Calculations on a Mn interstitial (Mn_{i}) in c-silicon (charge +1, spin 2, about C3v symmetry) with PBEsol on HSE06 geometries yield a total spin population on the Mn atoms of 3.02 electrons and a total spin population on the Si atoms of 0.98 electrons.